Crystal; Space group; Case; Functional; Remark; Result; observed
VTc2Ga; #225; (111) slab; r2SCAN+rVV10; -; surface formation energy 3.0 J/m²; -
Sc7V9O24; #1; (11-3) slab; r2SCAN+U; with the H2O split; "adsorption energy of H2O at a cation site -1.89 eV; CO adsorption energy minus H2O adsorption energy on a metal/metalloid cation 1.23 eV"; -
Zr3Sb; #63; -; r2SCAN; -; "calculated density 7.16 g/cc; decomposition energy (negative if stable) 52 meV per atom; E_coh 5.43 eV/atom; DOS at EF 0.77 per eV per atom"; -
Ag2ZnSiO4; Pc; N on O's site; the study of a defect (r2SCAN, against HSE06's band edges); -; defect formation energy at mid-gap under the most favorable growth conditions 4.62 eV; -
La4RhTe3; Pm-3m; -; r2SCAN+rVV10; -; volume per atom 32 Å³ per atom; -
Mo3B2; #127; (211) slab; r2SCAN; -; surface formation energy 2.9 J/m²; -
Ca4GeSiO8; P21/m; (100) surface; r2SCAN+rVV10; -; "ionization energy (IE) calculated with a semilocal XC functional 4.66 eV; EA (semi-local DFT) 0.32 eV"; -
ZnSnP2; #33; -; HSE06; -; calculated direct band gap 1.71 eV; ZnSnP2 (chalcopyrite, I-42d): band gap = 1.45 eV (300 K, direct, undoped)
K4Li2CaSiAs4; #121; -; r2SCAN+rVV10; -; E_f -0.7 eV/atom; -
Mg9Ni6Ga4O21; #2; -; HSE06; -; volume per atom 10 Å³ per atom; -
NaPaO3; #62; -; r2SCAN; -; "calculated density 6.93 g/cc; decomposition energy (negative if stable) 10 meV per atom; E_coh 6.48 eV/atom"; -
Rb6Cu3MnTa2Se4S8; #70; neutral copper vacancy, Cu-rich growth conditions; r2SCAN; -; formation energy E_f 1.6 eV; -
rock-salt ZnO; Fm-3m; -; r2SCAN; -; E_f -1.5 eV/atom; ZnO (zincite, P63mc): formation enthalpy = -83.7 kcal/mol (298 K)
KTlLa4O4Te3; #65; -; r2SCAN; -; "calculated density 6.31 g/cc; E_coh 5.52 eV/atom"; -
Fe5GaGe2; #139; -; r2SCAN; -; "shear modulus of elasticity 59 GPa; elastic modulus (E) 155 GPa"; -
antiperovskite Mg3AsN; Pm-3m; neutral N vacancy; r2SCAN; unsure; ΔM_tot per vacancy 0.00 μ_B; -
Zr2ZnGa5; #139; -; r2SCAN; -; bulk modulus 109 GPa; -
MgZn3O4; Pmn21; -; HSE06's gap, shifted by Allen-Heine-Cardona theory (r2SCAN) and a learned potential's expansion (of a structure that only it relaxed); -; renormalized bandgap at 300 K with phonons from r²SCAN 2.86 eV; -
Rh3In6Te; #42; (311) slab; r2SCAN; -; surface formation energy 1.0 J/m²; -
K8OsTa7O23N; #99; -; r2SCAN; -; E_f -2.7 eV/atom; -
BaCHF2; #2; -; HSE06; -; calculated band gap 5.0 eV; -
Na2MgSnS4; #10; -; r2SCAN+rVV10; -; "calculated density 3.30 g/cc; decomposition energy (negative if stable) 3 meV per atom; E_coh 3.69 eV/atom"; -
LiSbS2; #62; -; r2SCAN+D4; -; volume per atom 22 Å³ per atom; -
Li2BeGeS4; I-4; -; r2SCAN; -; volume per atom 18 Å³ per atom; -